crystal	case	method	remark	result
SiCl on Si-terminated Mo3Si(110) with 14.8 preadsorbed Si atoms per nm²	cell cross-section 1.35 nm^2	rev-vdW-DF2	the layer has a lower arrangement that the search missed	shortest Si(adsorbate)–Si(surface) bond length 2.38 Å; d(Si–Cl) in the adsorbate 2.09 Å
SiH3SiH2SiH2 on Si-terminated NbSi2(10-12) with 13.7 preadsorbed Si atoms per nm²	cell cross-section 1.53 nm^2	rev-vdW-DF2	the layer has a lower arrangement that the search missed	shortest Si(adsorbate)–Si(surface) bond length 2.35 Å; d(Si–H) in the adsorbate 1.50 Å; internal Si-Si bond length of the adsorbate 2.35 Å
SiHI2 adsorbed on Ni/Si-terminated NiSi(111) precovered with 1.9 dmap per nm²	1.54 nm² cell, dmap: 1-dimethylamino-2-propoxide	rev-vdW-DF2	the layer has a lower arrangement that the search missed	shortest Si(adsorbate)–Si(surface) bond length 2.37 Å; longest I-Si bond length in the adsorbate 2.54 Å; d(Si–H) in the adsorbate 1.50 Å
SiF adsorbed on Si-terminated tetragonal WSi2(112) precovered with 16.9 Si per nm²	1.24 nm² cell	rev-vdW-DF2	the surface itself rearranges; the layer rearranges into a lower form than its reference	shortest Si(adsorbate)–Si(surface) bond length 2.31 Å; d(F–Si) in the adsorbate 1.63 Å